With HSEsol, we obtain for monoclinic KNO2(010) surface in P21/c, monoclinic (14.3 Å film) (remark: doubtful: it includes the strain energy of another functional's geometry) a γ_surf of 0.2 J/m2. Calculations on monoclinic CuGeSiP3(010) surface in Cm, monoclinic (7.5 Å film) with r²SCAN yield a γ_surf of 0.9 J/m2. Calculations on tetragonal NiScMg(110) surface in P4/mmm, tetragonal (4.5 Å film) with GGA-PBEsol yield a γ_surf of 1.2 J/m2. With HSE, we obtain for rhombohedral InSc2S(11-20) surface in R3m, rhombohedral (7.0 Å film) (remark: doubtful: it includes the strain energy of another functional's geometry) a γ_surf of 1.1 J/m2. Calculations on the (101) surface of Cr2CoB2 in P4/mbm (5.2 Å film) with r2SCAN+rVV10 (remark: doubtful: it includes the strain energy of another functional's geometry) yield a γ_surf of 3.7 J/m2. Calculations on the (10-10) surface of Sc2Zn2O5 in P-3m1 (8.3 Å film) with optPBE-vdW (remark: doubtful: it includes the strain energy of another functional's geometry) yield a γ_surf of 1.4 J/m2. Calculations on orthorhombic Zn5Se2Te3(100) surface in Imm2, orthorhombic (8.3 Å film) with Stillinger-Weber (force field) yield a γ_surf of 0.8 J/m2. Calculations on cubic BiPdAs(001) surface in P213, cubic (9.5 Å film) with SCAN+rVV10 (remark: doubtful: it includes the strain energy of another functional's geometry) yield a γ_surf of 0.7 J/m2. With GGA-PBEsol, we obtain for the (010) surface of Sr6SeTe5 in C2/m (20.8 Å film) a γ_surf of 0.6 J/m2. With r²SCAN, we obtain for cubic AlPtLi2(110) surface in F-43m, cubic (12.7 Å film) a γ_surf of 1.1 J/m2. With GGA-PBEsol, we obtain for monoclinic Sn2Au2Sr3(001) surface in C2/m, monoclinic (15.1 Å film) a γ_surf of 0.7 J/m2. Calculations on tetragonal Au2MgCa(110) surface in P4/mmm, tetragonal (7.2 Å film) with r2SCAN+SOC (remark: doubtful: it includes the strain energy of another functional's geometry) yield a γ_surf of 0.8 J/m2. With GGA-PBEsol, we obtain for hexagonal Co5Fe(10-10) surface in P-62m, hexagonal (3.7 Å film) a γ_surf of 2.9 J/m2. With r2SCAN+SOC, we obtain for the (11-20) surface of Hf2AsP in R3m (7.3 Å film) (remark: doubtful: it includes the strain energy of another functional's geometry) a γ_surf of 1.8 J/m2. Calculations on tetragonal Cs2GeF2Cl4(100) surface in I4/mmm, tetragonal (14.0 Å film) with SevenNet-l3i5 (machine-learned potential) yield a γ_surf of 0.1 J/m2. With SevenNet-l3i5 (machine-learned potential), we obtain for tetragonal PtV2Si2(100) surface in P4/mbm, tetragonal (6.2 Å film) a γ_surf of 1.3 J/m2.